First-principles data

We ran PET-OMat-S (machine-learned potential) on Cu2InGaSeS3 [Cm] and found that its ΔH_f is -0.51 eV per atom.

We ran r2SCAN meta-GGA on MgNiPtZn [#216] (remark: doubtful: a missing or small moment may come from starting with too little spin, or none) and found that its ΔH_f is -0.47 eV per atom.

When Mo2Ta5 [#139] is calculated with HSE06 hybrid DFT, the ΔH_f is -0.12 eV per atom.

We ran DFT (PBEsol) on CN4V2Zr3 [#156] and found that its ΔH_f is -1.06 eV per atom.

When AgMgZn [#74] is calculated with DFT-LDA, the ΔH_f is -0.21 eV per atom.

When Al2Se4Te [#87] is calculated with DFT (PBEsol), the ΔH_f is -0.60 eV per atom.

When AgBaS2ScTe [#63] is calculated with vdW-DF (remark: doubtful: it includes the strain energy of another functional's geometry), the ΔH_f is -1.49 eV per atom.

We ran DFT (PBEsol) on In4NP2Sb [#156] and found that its ΔH_f is 0.07 eV per atom.